DFT results

Calculations on Cu3FeSe4 in #215 with r²SCAN yield a local magnetic moment on Cu of -0.07 μ_B and a local magnetic moment on Fe of 3.09 μ_B.
With r²SCAN, we obtain for Y2MgZn in P4/mmm a local magnetic moment on Y of 0.10 μ_B and a local magnetic moment on Mg of 0.04 μ_B.
Calculations on SnVF4 in #65 with r²SCAN+U yield a local magnetic moment on V of 2.26 μ_B.
With r²SCAN+rVV10, we obtain for C8H14N4NiO8 in #15 a local magnetic moment on Ni of 1.67 μ_B.
With r²SCAN+rVV10, we obtain for Tl3Pu2VSe6 in #12 a local magnetic moment on Pu of 4.68 μ_B and a local magnetic moment on V of 2.29 μ_B.
With r²SCAN, we obtain for V3WMn4 in #47 a local magnetic moment on W of -0.80 μ_B.
With r²SCAN, we obtain for Nb2VFe in #123 a local magnetic moment on Nb of -0.24 μ_B, a local magnetic moment on V of -0.46 μ_B and a local magnetic moment on Fe of 1.80 μ_B.
With r²SCAN+U, we obtain for Mg2Cr2O7 in C2/m a local magnetic moment on Cr of 0.90 μ_B.
Calculations on Y3Sc in #59 with r²SCAN yield a local magnetic moment on Sc of 0.59 μ_B.
With r²SCAN+U, we obtain for CuMg14FeO16 in #123 a local magnetic moment on Cu of -0.48 μ_B and a local magnetic moment on Fe of 3.69 μ_B.
With r²SCAN+rVV10, we obtain for CsSrNpCl6 in P-31c a local magnetic moment on Np of 3.68 μ_B.
Calculations on RbAgRuF6 in #149 with r²SCAN yield a local magnetic moment on Ru of 1.19 μ_B and a local magnetic moment on F of 0.06 μ_B.